Calculated properties

Y2Ag2Sn intermetallic [P4/mbm], (1 0 0)-oriented surface, 7.6 Å film | PBEsol (remark: doubtful) | average DOS within approximately ±0.2 eV of the Fermi level 0.825 states/eV per atom
Pt7NiSi8 (platinum nickel silicide) [Pm], Ga substitutional on Pt (site 7 of 7), 1 in 14 | HSE06 | substitution energy E_sub 3.38 eV
Y8CoAgAu intermetallic [Cm] | LDA | calculated band gap 0.00 eV
WP2 [C2/m], Ta substituting for W, 1 in 12 | r2SCAN+SOC | average DOS within approximately ±0.4 eV of the Fermi level 0.320 states/eV per atom
Ta6Ni7 intermetallic [R-3m], (10-11)-oriented surface, 12.3 Å film | HISS | work function Φ 4.29 eV
NbRhAu intermetallic [I4mm], (1 1 0)-oriented surface, 7.1 Å film | WC | average DOS within approximately ±0.2 eV of the Fermi level 0.780 states/eV per atom
PtNi2Si4 [R-3m] | PET-OMat-S (machine-learned potential) | V/N 13.9 Å^3/atom
CaCu2GeSe4 [I-42m], (1 0 0)-oriented surface, 15.2 Å film | HSE06 | E_surf 0.59 J/m²
CrTiWN3 (chromium titanium tungsten nitride) [P3m1], neutral Cr-on-W antisite defect, 24-atom cell | PBEsol+DMFT (remark: doubtful: the result may owe much to the strain of another method's geometry) | long-time d-shell moment in the paramagnet (maximum over sites) 1.404 Bohr magnetons | maximum instantaneous local moment of a d shell 2.370 Bohr magnetons
MgGdAg intermetallic [P-62m], (10-10)-oriented surface, 13.2 Å film | PBEsol (remark: not the ground state) | average DOS within approximately ±0.2 eV of the Fermi level 1.862 states/eV per atom | spin polarization near EF -41.92 %
YMnAlS4 [Imma], Ga substituting for Al, 1 in 4 | LDA (remark: not the ground state; doubtful: the moment doesn't fit the electron count, so bands are partly filled on this k-mesh) | total spin magnetic moment of the cell 19.37 Bohr magnetons | maximum local spin moment 4.125 Bohr magnetons
Zr3IrNi2Zn3 intermetallic [P-62m], (10-10)-oriented surface, 12.2 Å film | vdW-DF2 | calculated band gap 0.00 eV
CsRbO (cesium rubidium oxide) [R3m] | LDA (remark: doubtful: it relaxed to a cell whose proportions differ from the given one's by over 8%) | VRH shear modulus G 7.21 GPa | Hill-averaged Young's modulus 18.85 GPa | elastic constant C11 34.35 GPa | elastic constant C12 12.62 GPa | elastic constant C13 12.37 GPa | elastic constant C33 15.74 GPa
TiHfCN [P4/mmm], (1 1 0)-oriented surface, 6.6 Å film | optB88-vdW | average DOS within approximately ±0.2 eV of the Fermi level 0.313 states/eV per atom
CsPdC2N2Br [I4/mmm] | PBEsol+DMFT | long-time d-shell moment in the paramagnet (maximum over sites) 0.000 Bohr magnetons | maximum instantaneous local moment of a d shell 0.862 Bohr magnetons
La6Ir2CoAu intermetallic [R3], Pd substitutional on Au, 1 in 4 | HSE06 | average DOS within approximately ±0.4 eV of the Fermi level 0.604 states/eV per atom
InAlN2 (indium aluminum nitride) [Cm], Zn substitutional on Al (site 2 of 3), 1 in 8 | HSE06 | substitution energy E_sub 4.76 eV
SrBiAs (strontium bismuth arsenide) [Cmcm], (0 0 1)-oriented surface, 10.8 Å film | HSE06 (remark: doubtful) | average DOS within approximately ±0.2 eV of the Fermi level 0.425 states/eV per atom
Nb2Ru6B [Fm-3m], (111) surface, 13.6 Å film | HSE06 | calculated band gap 0.00 eV
Rh5Al intermetallic [Cmmm], (1 0 0)-oriented surface, 11.3 Å film | r2SCAN | average nearest-neighbor distance 2.622 angstrom | distance between the top and bottom atomic planes of the slab 9.426 angstrom | shortest nearest-neighbor distance 2.570 angstrom
PtNi2Cu4 intermetallic [R3m], Co substitutional on Cu (next to 6 Cu, 3 Ni and 3 Pt), 6.25% Co | PBEsol | average DOS within approximately ±0.4 eV of the Fermi level 0.877 states/eV per atom | spin polarization near EF -21.25 % | total spin magnetic moment of the cell 3.065 Bohr magnetons | maximum local spin moment 1.755 Bohr magnetons
Pd6AuSn12 intermetallic [R-3] | PBEsol (remark: doubtful) | average DOS within approximately ±0.4 eV of the Fermi level 0.475 states/eV per atom
Bi4SeS2 [R-3m], neutral S-on-Se antisite defect, 28-atom cell | rev-vdW-DF2 | average DOS within approximately ±0.4 eV of the Fermi level 0.210 states/eV per atom
Ti2RhSi2 (titanium rhodium silicide) [P4/mbm], (1 0 0)-oriented surface, 9.1 Å film | optB86b-vdW | work function Φ 4.30 eV
NbO2 [P21/c], (001) surface, 10.1 Å film | vdW-DF3-opt1 | conduction band minimum below the vacuum level 4.45 eV
Cu7Al3 [C2/m], (100) surface, 12.8 Å film | HISS | average DOS within approximately ±0.2 eV of the Fermi level 0.257 states/eV per atom
SnGe13 (tin germanide) [P1], Ga substitutional on Ge (site 12 of 13), 1 in 26 | PBEsol | substitution energy E_sub 0.08 eV
V2MoMn [Fm-3m], Fe substituting for Mn, 1 in 8 | r2SCAN | average DOS within approximately ±0.4 eV of the Fermi level 0.591 states/eV per atom
BaZnAl3 [I4mm], Sn substituting for Al (5-fold site), 1 in 15 | r2SCAN+SOC | average DOS within approximately ±0.4 eV of the Fermi level 0.316 states/eV per atom
α-phosphorus(V) nitride [C2/c], Si substitutional on N (site 3 of 3), 1 in 30 | HSE06 (remark: doubtful: two programs disagree under PBEsol) | substitution energy E_sub 5.47 eV
Nb3Au [P4/mmm] | WC | average DOS within approximately ±0.2 eV of the Fermi level 0.966 states/eV per atom | average band velocity magnitude at EF 3.634 10⁵ m/s
Al5GaP5As [P1] | HSE06 | mass per unit volume 2.878 g/cm³ | average nearest-neighbor distance 2.376 angstrom | lattice parameter along the a axis 5.508 angstrom | b 6.745 angstrom | cell length c 7.790 angstrom | mean interatomic distance between gallium and its 4 nearest neighbouring atoms 2.379 angstrom